First-principles data

Formula  System  Theory  Remark  Result
clean Si0.25Ge0.75(001)-2×1  band of the antisymmetric deformation of CH3 bonded to Si (2 modes per cell) at the reacting site after the step SiH3CH3(g) → SiH2CH3* + H* (at the two atoms of one dimer (bare Si and bare Si)), 2.5 nm² cell  PBEsol  the product may have lower forms  intensity-weighted mean harmonic frequency 1375 cm^-1
bare Ru(0001)  band of the antisymmetric Ru-B stretch of B bonded to three Ru (mixed with the antisymmetric stretch of H bonded to B and Ru; the higher in wavenumber of 2 such; one mode per cell) at the reacting site after the step BH3 → BH2* + H*, 1.0 nm² cell  PBEsol  such values missed their lab check in r2SCAN+rVV10; the product may have lower forms  vibrational frequency in the harmonic approximation 458 cm^-1
pristine Si(001)(2×1)  band of the Si-H stretch of SiH bonded to Ge and two Si (one mode per cell) at the reacting site after the step SiHCl3(g) → SiCl3* + H* (at the two atoms of one dimer (bare Si and bare Ge)), A_cell = 2.4 nm²  rev-vdW-DF2  the product may have lower forms  vibrational frequency in the harmonic approximation 2089 cm^-1
α-cristobalite SiO2(101) with 4.9 single silanols per nm²  band of the O-H stretch of weakly hydrogen-bonded OH bonded to Si (mixed with the O-H stretch of OH bonded to Si; the higher in wavenumber of 2 such; one mode per cell) at the reacting site after the step O-SiMe3* + AlMe3 → O-AlMe2* + SiMe4 (earlier: SiMe3(NMe2) binds at O-H and loses NMe2 as HNMe2), 1.6 nm² cell  PBEsol  such values missed their lab check in r2SCAN+rVV10; the product may have lower forms  vibrational frequency in the harmonic approximation 3616 cm^-1